amorphous Ga-Zn oxide (Ga:Zn = 1:2), O atom (bonded to 1 Ga and 3 Zn; 2.92 Å from the defect) at an O vacancy holding two H (charge 0; as two H on metals; the missing O was bonded to 2 Ga and 1 Zn; nearest metals Ga at 1.8 Å, Zn at 2.0 Å, Zn at 2.5 Å, Zn at 2.6 Å and Zn at 3.5 Å) | r2SCAN meta-GGA (remark: such values missed their lab check; a learned potential made the glass; includes a lasting rearrangement of the glass) | oxygen-17 quadrupolar coupling C_Q -2.53 MHz | EFG asymmetry parameter η 0.64
tetragonal WSi2 (I4/mmm), (001)-oriented surface, outer planes as cut: Si/Si/W/Si at depths of 0.0/1.3/2.6/3.9 Å, axes: 3.2 × 3.2 × 7.9 Å | rev-vdW-DF2 (remark: not checked against measurements) | vacuum work function 5.3 eV [expt.: WSi2 (I4/mmm): work function 4.62 eV]
α-GaN, (Fe_Ga–V_N) defect complex, charge +3, spin 5/2, about C3v symmetry, nucleus: Ga with 4 N at 1.91 to 2.00 Å and 1 Fe at 2.71 Å, 2.71 Å from the atom with the most spin, mean of 3 alike | HSE06 hybrid DFT (remark: the isotropic part lacks core polarization) | smallest-magnitude principal value of the ⁶⁹Ga hyperfine tensor 0.58 MHz | intermediate-magnitude principal value of the ⁶⁹Ga hyperfine tensor 1.47 MHz | ⁶⁹Ga principal hyperfine coupling constant (largest in magnitude) 3.85 MHz
cubic AlRu (Pm-3m), H atoms dispersed at random in the lattice interstices, 2.8 defects per 100 lattice sites | DFT (PBEsol) | theoretical density 8.00 g/cc | volume dilatation referred to a perfect lattice of as many sites (uncertain by no less than 0.5 percentage points) 0.8 %
amorphous InZnO_x (In/Zn = 1/1), O atom (neighbours In at 2.09 Å (which has 5 O), In at 2.19 Å (6 O), In at 2.28 Å (6 O), In at 2.34 Å (5 O); 2.37 Å from the defect) at an O vacancy (charge +2; the missing O was bonded to 3 In and 1 Zn; nearest metals Zn at 2.1 Å, In at 2.2 Å, In at 2.5 Å, In at 2.7 Å and Zn at 3.4 Å) | HSE06 on r2SCAN geometries (remark: such values missed their lab check; a learned potential made the glass) | oxygen-17 quadrupolar coupling C_Q -3.49 MHz | EFG asymmetry parameter η 0.52
polar orthorhombic HfO2 (space group 29) with cation-site Bi at 6.25% and compensating O vacancies on 1.56% of the O sublattice, σ = 0, Hf30Bi2O63 SQS (one configuration), homogeneous P reversal through Pbcm, O anions traversing the metal planes | DFT-LDA (remark: not checked against measurements) | polarization reversal barrier 155.2 meV per formula unit | energy of the switched state relative to the initial state, with the dopant sites unchanged 1.3 meV per formula unit | c-axis spontaneous polarization, half the polarization change on switching 67.0 μC cm⁻²
a regular As-As bond near the interface of Al2O3 on As-terminated In0.5Ga0.5As(001), 1.2 Å into the In0.5Ga0.5As from interface 1, the upper As-terminated (001) face of In0.5Ga0.5As against Al2O3, total charge 0, reaction: among the atoms of As-As + H2, a step that breaks As-As and H-H and forms As-H and As-H | HSE06 hybrid DFT (remark: one path at one site in one model; not checked against measurements) | reaction energy 0.32 eV
CO2* → CO* + O* on Si-terminated tetragonal MoSi2(112) with 12.1 O/nm² preadsorbed, supercell area of 1.24 nm² | harmonic transition-state theory on optB88-vdW//rev-vdW-DF2 (remark: the same calculation in rev-vdW-DF2 missed its lab check on clean surfaces' barriers; the surface itself rearranges; the layer rearranges into a higher form than its reference, and a lower one may exist; the layer has a lower arrangement that the search missed; the barrier may be too high, as the path starts above the reactants' lowest state; may include a further rebuilding of the surface) | log10 k_b (s⁻¹ per site, unit coverages) at 300 °C 4.7
a-InGaZnO4 (cooling rate 3 K/ps), O atom (bonded to 1 Ga and 3 Zn; 3.20 Å from the defect) at an O vacancy holding two H (charge +2; as one H on metal and a hydroxyl; the missing O was bonded to 2 In, 1 Ga and 1 Zn; nearest metals Ga at 1.9 Å, Zn at 2.1 Å, In at 2.3 Å, In at 2.5 Å and Zn at 3.3 Å) | r2SCAN meta-GGA (remark: not checked against measurements; a learned potential made the glass; without the cell's charged background, about 0.2 eV higher per unit of positive charge; with the core hole its sign may differ) | initial-state ΔBE(O 1s) vs. the O mean in the defect-free film 0.46 eV | O 1s binding energy shift without final-state effects, relative to the same atom in the absence of the defect 0.28 eV
Al,Sc-codoped polar orthorhombic (Pca2_1) HfO2 with Al on 6.25% and Sc on 6.25% of the cation sites and compensating vacancies on 3.12% of the O sites, zero external stress, random alloy modelled by one Hf28Al2Sc2O62 SQS | DFT-LDA (remark: not checked against measurements; the polar phase is strongly distorted; uncertain, as one strain is very soft) | K_VRH 212 GPa | VRH shear modulus 85 GPa
CH3NC on (010)-oriented ScSi with a mixed Sc/Si terminating layer (crystal axes chosen so that c < a < b) | RPBE//rev-vdW-DF2 (remark: the same calculation in rev-vdW-DF2 missed its lab check) | ΔE_f (vs. CH4(g), NH3(g), H2(g)) 3.10 eV
an isolated pair of neutral Au atoms, lowest electronic state found, classical scattering by the repulsive part of the potential, Au striking Au at rest, by laboratory energy | scalar-relativistic r2SCAN (remark: not checked against measurements) | cross-section for nuclear stopping at an energy of 200 eV 593 eV Å² | cross-section for nuclear stopping at an energy of 600 eV 1190 eV Å² | cross-section for nuclear stopping at an energy of 2000 eV 2340 eV Å² | cross-section for nuclear stopping at an energy of 6000 eV 4090 eV Å²